Computed values

Calculations on hexagonal Fe₆Al₂B (iron aluminum boride) in P6̄2m, No. 189 with DFT-r2SCAN yield a logarithmic volume derivative of the magnetic moment of 0.67 and a hydrostatic bulk modulus of 149 GPa.
With DFT-r2SCAN, we obtain for Ba2GaF8 in P-1 a logarithmic volume derivative of the magnetic moment of 0.05 and a hydrostatic bulk modulus of 52.9 GPa.
With DFT-r2SCAN, we obtain for BaRu3O9 in P21/m a logarithmic volume derivative of the magnetic moment of 0.63 and a hydrostatic bulk modulus of 103 GPa.
Calculations on tetragonal ZrMn₂Ga₄ intermetallic in I4/mmm, No. 139 with DFT-r2SCAN yield a logarithmic volume derivative of the magnetic moment of 1.05 and a hydrostatic bulk modulus of 96.3 GPa.
Calculations on cubic ScCo₂Sb (scandium cobalt antimonide) in Fm3̄m, No. 225 with DFT-r2SCAN yield a logarithmic volume derivative of the magnetic moment of 1.12 and a hydrostatic bulk modulus of 147 GPa.
With DFT-r2SCAN, we obtain for hexagonal MnCoGe (manganese cobalt germanide) in P6̄2m, No. 189 a logarithmic volume derivative of the magnetic moment of 0.46 and a hydrostatic bulk modulus of 139 GPa.
Calculations on rhombohedral EuBN₂ in R3̄c, No. 167 with DFT-r2SCAN yield a logarithmic volume derivative of the magnetic moment of 0.21 and a hydrostatic bulk modulus of 119 GPa.
Calculations on Ti6PtSb in Pm-3 with DFT-r2SCAN yield a logarithmic volume derivative of the magnetic moment of 11.9 and a hydrostatic bulk modulus of 142 GPa.